{"compound": "Co2Fe3Mn", "space_group": "Cmmm", "method": "MEAM (force field)", "remark": "without LO-TO splitting", "highest zone-center phonon frequency [cm⁻¹]": 299}
{"compound": "RhIrMg4Ge2", "space_group": "P-6m2", "method": "PET-OMat-S (machine-learned potential)", "remark": "without LO-TO splitting", "highest zone-center phonon frequency [cm⁻¹]": 299}
{"compound": "NiFeZrSi2", "space_group": "I-4m2", "method": "DFT (PBEsol)", "remark": "without LO-TO splitting", "highest zone-center phonon frequency [cm⁻¹]": 509}
{"compound": "Al3RuTi2", "space_group": "P6_3/mmc", "method": "DFT (PBEsol)", "remark": "without LO-TO splitting", "highest zone-center phonon frequency [cm⁻¹]": 552}
{"compound": "Rh2YCa", "space_group": "P4/mmm", "method": "DFT (PBEsol)", "remark": "without LO-TO splitting", "highest zone-center phonon frequency [cm⁻¹]": 246}
{"compound": "Ni3Co4Ru", "space_group": "Pmm2", "method": "DFT (PBEsol)", "remark": "without LO-TO splitting", "highest zone-center phonon frequency [cm⁻¹]": 281}
{"compound": "Cr4Mo2V3", "space_group": "P-3m1", "method": "MACE-MPA-0 (machine-learned potential)", "remark": "without LO-TO splitting", "highest zone-center phonon frequency [cm⁻¹]": 304}
{"compound": "Ti3Zr2Si4", "space_group": "P2_1/c", "method": "DFT (PBEsol)", "remark": "without LO-TO splitting", "highest zone-center phonon frequency [cm⁻¹]": 450}
{"compound": "Hf4NbZn5", "space_group": "P4/mmm", "method": "DFT (PBEsol)", "remark": "without LO-TO splitting", "highest zone-center phonon frequency [cm⁻¹]": 216}
{"compound": "Ga3Al2PSb4", "space_group": "R3m", "method": "DFT (PBEsol)", "remark": "without LO-TO splitting", "highest zone-center phonon frequency [cm⁻¹]": 341}
{"compound": "Ba2GeNAs", "space_group": "P2_1/m", "method": "PET-MAD-S 1.6 (machine-learned potential)", "remark": "without LO-TO splitting", "highest zone-center phonon frequency [cm⁻¹]": 648}
{"compound": "InPdTi", "space_group": "P6_3/mmc", "method": "PET-OMAD-S (machine-learned potential)", "remark": "without LO-TO splitting", "highest zone-center phonon frequency [cm⁻¹]": 244}
{"compound": "PtKF6", "space_group": "R-3m", "method": "SevenNet-l3i5 (machine-learned potential)", "remark": "without LO-TO splitting", "highest zone-center phonon frequency [cm⁻¹]": 554}
{"compound": "MnRuNiAl", "space_group": "F-43m", "method": "DFT (PBEsol)", "remark": "without LO-TO splitting", "highest zone-center phonon frequency [cm⁻¹]": 330}
{"compound": "AgYOSe", "space_group": "R-3m", "method": "SevenNet-l3i5 (machine-learned potential)", "remark": "without LO-TO splitting", "highest zone-center phonon frequency [cm⁻¹]": 465}
{"compound": "Al8Cu2Co3", "space_group": "Cmmm", "method": "PET-OMat-S (machine-learned potential)", "remark": "without LO-TO splitting", "highest zone-center phonon frequency [cm⁻¹]": 363}
{"compound": "HfBaS3", "space_group": "Cmcm", "method": "PET-OMAD-S (machine-learned potential)", "remark": "without LO-TO splitting", "highest zone-center phonon frequency [cm⁻¹]": 322}
{"compound": "VTaN", "space_group": "P3m1", "method": "DFT (PBEsol)", "remark": "without LO-TO splitting", "highest zone-center phonon frequency [cm⁻¹]": 590}
{"compound": "NbZnF6", "space_group": "R-3", "method": "DFT (PBEsol)", "remark": "without LO-TO splitting", "highest zone-center phonon frequency [cm⁻¹]": 606}
{"compound": "ordered In0.25Al0.75P0.5Sb0.5", "space_group": "P3m1", "method": "SevenNet-l3i5 (machine-learned potential)", "remark": "without LO-TO splitting", "highest zone-center phonon frequency [cm⁻¹]": 420}
{"compound": "Ni5Pd4", "space_group": "I4/mmm", "method": "PET-OMat-S (machine-learned potential)", "remark": "without LO-TO splitting", "highest zone-center phonon frequency [cm⁻¹]": 247}
{"compound": "SnPt2Ca2", "space_group": "Immm", "method": "PET-MAD-S 1.6 (machine-learned potential)", "remark": "without LO-TO splitting", "highest zone-center phonon frequency [cm⁻¹]": 204}
{"compound": "CuTiHf", "space_group": "P4/mmm", "method": "DFT (PBEsol)", "remark": "without LO-TO splitting", "highest zone-center phonon frequency [cm⁻¹]": 259}
{"compound": "SbSeO", "space_group": "C2", "method": "r2SCAN+D3(BJ)", "remark": "without LO-TO splitting", "highest zone-center phonon frequency [cm⁻¹]": 597}